Calculated properties

According to HSE06, Rh on Dy's site in Dy2O3 (space group Ia-3) (on the 8a site with 6 O neighbours at a mean 2.28 Å) (remark: less sure for a partly filled d or f shell; the host's gap may be too narrow) has a double acceptor level (2-/-) above E$_v$ of 4.23 eV and a double acceptor level (2-/-) below E$_c$ of 1.24 eV.
According to r2SCAN ΔSCF on r2SCAN+rVV10 geometries, a Cl atom (bonded to Ta, and to Si of the surface; Cl-Ta 2.85 Å, Cl-surface Si 2.08 Å) of intact adsorbed TaCl5 on bare β-Si3N4(0001) (coverage 0.67 per nm²) (remark: its lab check passed, but had no case like this; the surface is metastable, as it has a lower form; partly dissociated, with a bond stretched by over 18%) has a Cl 2p3/2 core ionization energy (relative to the vacuum level of the surface with no adsorbate, calibrated using one experimental peak) of 205.87 eV.
At the rev-vdW-DF2//r2SCAN+rVV10 level, the reaction H(surface) + 1/2 Br2(g) → Br(surface) + 1/2 H2(g) on H-covered 4H-SiC(0001) face (H:Si = 1:1 in the top layer) after 9.2 H per nm² are replaced by Br (0.98 nm² slab cell) (remark: r2SCAN+rVV10 missed its lab check on metals; a rebuilt layer, which a real surface needn't reach; on the hexagonally stacked one of this polytype's two terraces) shows a ΔE$_r$ averaged over coverage from 0 to this value of -0.75 eV.
According to a mean-field microkinetic model on RPBE//rev-vdW-DF2 (worse than guessing on published processes), thermal ALD of CuAl on Al/Cu-terminated η2-CuAl(001) (axes b < c < a) from Cu(hfac)2, then Al(CH3)3, then H2 (doses: 10 Pa for 2 s then 100 Pa for 10 s then 100 Pa for 10 s, with 5 s purges, hfac: hexafluoroacetylacetonate) (remark: this model missed its lab check; the precursor already loosens a ligand as it lands; the model has no sink for the precursor's carbon, so any that stays limits growth; saturation is unsure, as dense layers rebuild the surface; no growth of CuAl, with solid Al2O3 favoured; that may be false, as this functional puts deposition too far uphill) has a net areal density of Al atoms added per cycle at 100 °C of 0.00 atoms/nm², a net areal density of Cu atoms added per cycle at 100 °C of 0.00 atoms/nm², a net areal density of Al atoms added per cycle at 200 °C of 0.00 atoms/nm² and a net areal density of Cu atoms added per cycle at 200 °C of 0.00 atoms/nm².
According to r2SCAN ΔSCF, Al-site Si neighboring an As vacancy (Si$_\text{Al}$–V$_\text{As}$) in cubic AlAs (charge 0, atom: Al with 3 As at 2.47 to 2.52 Å, 2.1 Å from the defect) (remark: such values missed their lab check, which had only other elements; one k-point can split like atoms by about 0.3 eV) has an Al 2p core-level shift (CLS) referenced to the ideal bulk crystal of 0.04 eV, an initial-state contribution to the Al 2p core-level shift relative to the perfect crystal of 0.48 eV and a final-state contribution to the Al 2p core-level shift relative to the perfect crystal of -0.44 eV.
According to r2SCAN on HSE06 geometries, substitutional Pt neighboring substitutional S (Pt$_\text{Si}$–S$_\text{Si}$) in c-Si (charge -1, spin 1/2, about Cs symmetry, nucleus: Si with 4 Si at 2.36 to 2.39 Å, 4.03 Å from the atom with the most spin, mean of 2 alike) (remark: this charge is never the stable one) has a site spin magnetisation (Voronoi-cell integration) of 0.018 electrons.
At the HSE06 on r2SCAN geometries level, an O atom (bonded to 2 Ga and 1 Zn; 2.89 Å from the defect) at an O vacancy holding one H (charge -1; as H on metal; the missing O was bonded to 2 Ga and 1 Zn; nearest metals Ga at 1.8 Å, Ga at 1.8 Å, Zn at 2.4 Å, Zn at 3.0 Å and Zn at 3.3 Å) in a-GaZnO (Ga:Zn = 1:1) (remark: such values missed their lab check; a learned potential made the glass; metals trap two of the electrons) shows a ¹⁷O QCC (C_Q) of 4.48 MHz.
According to r²SCAN, Ga-site Al neighboring Ga-site Zn (Al$_\text{Ga}$–Zn$_\text{Ga}$) in alpha-GaN (spin magnetic moments of 1 and 0 μB in charge states 0 and -1, respectively) (remark: depends on the cell's size; this method missed its lab check) has an acceptor level (-/0) above E$_v$ of 0.16 eV and an acceptor level (-/0) below E$_c$ of 2.20 eV.
According to harmonic transition-state theory on optB88-vdW//rev-vdW-DF2, the surface reaction SiF$_4$(a) → SiF$_3$(a) + F(a) on the Si termination of Mo$_3$Si(110) in the presence of 14.8 preadsorbed Si atoms per nm² (slab cell with a surface area of 1.35 nm²) (remark: the same calculation in rev-vdW-DF2 missed its lab check on clean surfaces' barriers; the layer has a lower arrangement that the search missed) has a decadic logarithm of the forward rate coefficient in s⁻¹ at 200 °C of 0.9, a decadic logarithm of the forward rate coefficient in s⁻¹ at 300 °C of 2.7, a decadic logarithm of the forward rate coefficient in s⁻¹ at 400 °C of 4.0 and a base-10 logarithm of the reactive sticking coefficient at 300 °C of -9.4.
At the LDA level, a 4-layer stack of MoSi2N4 in AbBcBbA CaAbAaC AbBcBbA BcCaCcB stacking (sites labeled bottom to top, uppercase for anions and lowercase for cations) (remark: not checked against measurements) shows an interplanar spacing across the van der Waals gap between layers 1 and 2 from the bottom of 2.997 Å, an interplanar spacing across the van der Waals gap between layers 2 and 3 from the bottom of 2.995 Å and an interplanar spacing across the van der Waals gap between layers 3 and 4 from the bottom of 2.998 Å.
At the HSE06 ΔSCF on r2SCAN+rVV10 geometries level, an N atom (bonded to H, C and Si, and to Si of the surface) of intact adsorbed SiH2(NHtBu)2 on dried amorphous SiO$_2$ surface with strained, exposed Si and a free OH density of 1.4 nm⁻² (surface coverage 0.69 nm⁻²) (remark: its lab check passed, but had no case like this; one small patch, and a learned potential made the glass; the surface is metastable, as it has a lower form) shows a N 1s core ionization energy (relative to the vacuum level of the surface with no adsorbate, calibrated using one experimental peak) of 406.06 eV.
At the r2SCAN+rVV10 level, polar orthorhombic (Pca21) HfO2 with Sc on 3.12% of the cation sites and V on 3.12% of the cation sites (stress-free, one quasi-random Hf30ScVO64 cell, uniform polarization reversal with oxygen crossing the cation planes, through Pbcm) shows a mean anion displacement relative to the cations of 0.722 Å and an anion effective charge Z$_{eff}$ averaged over its displacement of -2.05 e.
According to r²SCAN, an O atom (bonded to 2 In, 1 Ga and 1 Zn; 2.75 Å from the defect) at interstitial H (charge -1; as H on metal; nearest metals In at 1.9 Å, In at 2.5 Å, In at 2.5 Å, Zn at 2.5 Å and Ga at 2.7 Å) in non-crystalline In–Ga–Zn oxide with [In]:[Ga]:[Zn] = 2:1:3 (remark: not checked against measurements; a learned potential made the glass; usually not the lowest form at this charge; without the cell's charged background, about 0.2 eV higher per unit of positive charge; with the core hole its sign may differ) has an initial-state chemical shift of the O 1s binding energy from its mean in the defect-free film of -0.10 eV and an initial-state O 1s core-level binding energy shift relative to the same atom in the defect-free structure of -0.22 eV.
According to r²SCAN, Co diffusion along the Σ17 (410)[001] symmetric tilt grain boundary in fcc Cu (remark: this method missed its lab check) has a Q = E$_f$ + E$_m$ along [001] (E$_f$ = 0 if no defect must form) of 0.68 eV and a Q = E$_f$ + E$_m$ along [1$\bar{4}$0] (E$_f$ = 0 if no defect must form) of 1.33 eV.
At the RPBE on r2SCAN geometries level, Re migration by the vacancy mechanism in Ti3SiC2 (space group P63/mmc) (on Si's site, paired with a vacancy of Si) (remark: the same calculation in r2SCAN missed its lab check) shows an E$_a$ for diffusion at constant c$_v$ of 0.94 eV.
According to HSE06, N in an interstitial position (N$_\text{i}$) in ordered Hf$_{0.5}$Zr$_{0.5}$O$_2$ (space group Pc, No. 7) (spin state with total moment 1 μB for defect charge +2 and 0 μB for defect charge +1, metastable form of the defect at charge +1) (remark: the host also self-traps holes; such barriers missed their lab check, and real ones can be far lower) has a nonradiative hole capture barrier in the Marcus approximation, charge state +1 before capture of 0.00 eV.
At the harmonic transition-state theory on optB88-vdW//rev-vdW-DF2 level, the reaction PtCl2(CO)2* → PtCl(CO)2* + Cl* on Si-terminated PtSi(011) (axes b < a < c) precovered with 5.7 I per nm² (1.58 nm² cell) (remark: the same calculation in rev-vdW-DF2 missed its lab check on clean surfaces' barriers; the barrier may be far too high, as the top wasn't joined to the reactant; any barrier to entering the layer is left out; no saddle, as the path falls straight to the products; may be too fast, as any rise to the separated fragments isn't counted) shows a decadic logarithm of the reactive sticking coefficient at 300 °C in the absence of blocking by the layer of -6.0.
At the HISS level, N on O's site near the interface of amorphous HfO2 on amorphous InGa3Zn2O8 (5.5 Å into the amorphous HfO2 from interface 1, at a site bonded to 4 Hf) (remark: one site in one model; includes a wider rearrangement of the stack; not converged with the cell's size; the same calculation in HSE06 missed its lab check) shows a spacing of the (q/q−1) and (q+1/q) charge transition levels, U_eff = ε(q/q−1) − ε(q+1/q), at q = +4 of 0.79 eV and a spacing of the (q/q−1) and (q+1/q) charge transition levels, U_eff = ε(q/q−1) − ε(q+1/q), at q = +3 of -0.47 eV.
According to RPBE, Zr at the coincidence interface of Ru(0001) with Ta-terminated WC-type TaN(0001) (one solute atom per 1.01 nm², matched at 16:13 surface cells, rotated by 13.9°, TaN strained by 2.2% and 2.2%) (remark: not checked against measurements; an idealized interface, with no sites tried inside the TaN) has a lowest segregation energy, referenced to a substitutional site in bulk Ru (negative values favour segregation) of -0.34 eV.
According to PBEsol on r2SCAN geometries, a recoiling O atom in Si2N2O (sinoite structure, axes c < b < a, bonded to 2 Si, 200-atom cell at 0 K, kicked about 3° off the line of one of its bonds, towards that neighbour, 3° from pointing at a bonded neighbour, 84° from the c axis, on a line that passes 0.1 Å from the Si atom 1.6 Å ahead, one trajectory after a recoil of 51.4 eV) (remark: not checked against measurements) has a stored defect energy after relaxation of 19.78 eV.
At the r²SCAN level, Ge on Al's site next to a vacancy of N in wurtzite AlN (space group P63mc) (net spin 1 μB at charge -1 and 0 μB at charge -2, in a metastable form at charge -2) (remark: one charge is never the lowest (negative U); a lower electronic state was found; such barriers missed their lab check, and real ones can be far lower) shows a classical thermal barrier for electron capture from the 1D configuration-coordinate model, starting charge state -1 of 0.14 eV and a ΔE$_b$ for e⁻ capture (Marcus), initial charge state -1 of 0.11 eV.
According to PBEsol, the cubic Pt (331) surface (space group Fm$\bar{3}$m, No. 225) (vicinal to (111), no surface reconstruction) (remark: not checked against measurements) has an E$_{surf}$ of 2.11 J/m2. In experiments on Pt (Fm-3m), the mean surface energy is 2.28 J/m² (polycrystal).
According to HSE06 ΔSCF on r2SCAN geometries, an In atom (with a share of the trapped electrons; neighbours O at 2.12, 2.19, 2.25 and 2.57 Å; nearest metal In at 2.81 Å; 5.16 Å from the defect) at interstitial H (charge -1; as a hydroxyl; nearest metals Ga at 2.4 Å, In at 2.6 Å, Ga at 2.8 Å, In at 3.0 Å and In at 3.1 Å) in a-InGaO (In:Ga = 2:1) (remark: not checked against measurements; a learned potential made the glass; metals trap two of the electrons, and in HSE06 such forms are almost never as stable as charge +1; without the cell's charged background, about 0.2 eV higher per unit of positive charge) has a core-electron binding energy shift ΔCEBE of In 3d from the In mean in the defect-free film of -0.52 eV.
According to LC-ωPBE-D3(BJ)/SMD//B3LYP-D4, the aqueous oxidation of the Si-H bond of SiH(GeH3)(OH)-H (a cluster model of SiGe) by peracetic acid (3 further explicit waters, etchant at 1 mol/L, multistep oxidation) (remark: this method missed its lab check; the change with temperature is unreliable) has a log10 of the per-bond transition state theory rate in s⁻¹ at 80 °C in 1 M etchant of -7.0.
At the rev-vdW-DF2 level, an adatom of F on free-standing monolayer WS2 (2H) under 4% biaxial tension (remark: not checked against measurements) shows an E^f[D^0] with F$_2$(g) as the reservoir of -0.54 eV.
According to optB88-vdW on rev-vdW-DF2 geometries, an ordered monolayer of the carboxylic acid C5H10O2 (R-COOH → RCOO* + ½ H2, R = butyl) on bare RuAl(110) (3.99 molecules per nm², 1 per cell) (remark: this kind of calculation missed its lab check; r2SCAN+rVV10's magnetism here may be an artefact; such changes were mostly too negative; noisy by about 0.05 eV) has a ΔΦ of -1.06 eV.
At the PBEsol ΔSCF on r2SCAN+rVV10 geometries level, a surface Hf atom (bonded to 6 O, and to Cl of the adsorbate; 4.0 Å below the adsorbate-free surface's top heavy atom) beside intact adsorbed Cl2 on amorphous HfO2 with 6.7 F per nm² (coverage 0.84 per nm²) (remark: its lab check passed, but had no case like this; one small patch, and a learned potential made the glass; the surface is metastable, as it has a lower form; its calibration, in a metal, may not carry over; less sure for a transition metal in a compound) shows a Hf 4f7/2 core ionization energy (relative to the vacuum level of the surface with no adsorbate, calibrated using one experimental peak) of 21.55 eV.
At the LAK on r2SCAN geometries level, Mo-doped Zn$_2$SnO$_4$ (P$_{4122}$), 25% Mo_Sn, 3.1×10²¹ cm⁻³ (periodic charge-neutral doping, pristine r2SCAN lattice constants, SOC not included) (remark: not checked against measurements) shows a lowest majority-spin CBM sublevel shift (doped minus undoped) of 0.241 eV, a spectral weight of the lowest level arising from conduction-band-edge splitting in the majority-spin channel of 63 %, a shift of the second-lowest majority-spin component of the split CBM relative to the undoped CBM of 0.382 eV and a spectral weight of the second-lowest level into which the conduction band edge splits, majority spin of 28 %.
According to PBEsol (partly with r2SCAN force constants) + T-matrix and Boltzmann transport, Al-site C (C$_\text{Al}$) in cubic AlSb (space group F$\bar{4}$3m, No. 216) (q = -1, defect density 1×10²⁰ cm⁻³, without phonon-carrier scattering) (remark: the same calculation in r2SCAN missed its lab check on dopants that give free carriers; the defect's scattering is probably a little low; from a small supercell, whose images affect the defect strongly) has a κ$_L$ reduction at 300 K of 37 % and an excess thermal resistivity at 300 K of 14 m K/kW.
According to r²SCAN, MgZnO$_2$ (Pmc2₁) containing 6.6×10²⁰ cm⁻³ Si dopants on Zn sites (Si occupancy of 3.12% of the Zn sites) (ordered alloy, neutral dopants in a periodic supercell, undoped r2SCAN lattice parameters, without SOC) (remark: not checked against measurements) has an rms electron–defect scattering matrix element of the dopant multiplied by supercell volume Ω, for q = 0.56 Å⁻¹ at 0.78 eV from the conduction band edge of 110 eV Å³.
At the r2SCAN+rVV10 level, the band of the O-H stretch of OH bonded to Al and Zn (one mode per cell) at the reacting site after the step O-AlCl2* + H2O → O-AlCl(OH)* + HCl (earlier: AlCl3 monomer binds at O-H and loses Cl as HCl) on a-InGaZnO$_4$ surface at a coverage of 6.9 OH/nm² (1.2 nm² per periodic cell) (remark: such values missed their lab check in r2SCAN+rVV10; one small patch, and a learned potential made the glass; noisy force constants; the product may have lower forms) shows a wave number (harmonic) of 3810 cm⁻¹, an anharmonic wavenumber estimated from a Morse potential of 3622 cm⁻¹ and a harmonic frequency with H replaced by D of 2774 cm⁻¹.
According to HSE06 at r2SCAN's lattice, B on As's site in zinc-blende GaAs (space group F-43m) (charge -2, Td symmetry, local vibrational mode: the only one, 3-fold degenerate) has a harmonic vibrational frequency (64-site supercell, single k-point) of 591 cm⁻¹.